First-principles data

Compound & Space group & Functional & Remark & Result \\
\hline
C$_{10}$H$_{10}$Ag$_{3}$N$_{3}$O$_{12}$S$_{2}$ & #7 & r2SCAN+rVV10 & - & pressure derivative of the band gap -60.1 meV/GPa; calculated derivative of the band gap with respect to ln V 1.52 eV; calculated dE_g^dir/d ln V 1.19 eV; inverse volume compressibility 25.3 GPa \\
SmAsO$_{4}$ & #88 & HSE06 & 4f levels left out & calculated smallest valence-to-conduction band separation at the same k-point 6.17 eV \\
MoCaN$_{2}$ & #194 & r²SCAN & - & volume per atom 11.2 Å³ per atom \\
Be$_{2}$Pd$_{3}$Sr & #191 & r²SCAN & - & absorption cross section per unit volume of a small sphere in water from 400 to 700 nm 21 μm²/μm³; absorption cross section per unit volume of a small sphere in water from 700 to 1350 nm 4.0 μm²/μm³ \\